gamma-CsPbI₃; DFT-HSE06; theoretical band gap: 3.2 eV
AlTe (R3m), at 1.5 gigapascals; HSE06+D3(BJ); theoretical band gap: 1.2 eV
ordered Sr₁.₅Ca₀.₅NBr (Pm); PET-OMAD-S (machine-learned potential); shear modulus (Hill average): 31.39 GPa; Young's modulus (Hill average): 77.59 GPa; highest zone-centre vibration of the computed cell: 410.0 cm⁻¹; energy of mixing from Sr2NBr and Ca2NBr in the R-3m structure: 10.36 meV/atom; Poisson's ratio (Hill average): 0.236; longitudinal speed of sound in a polycrystal: 4.508 km/s
AlVO4 (Cmcm); DFT-r2SCAN (remark: doubtful); electron effective mass: 2.39 electron masses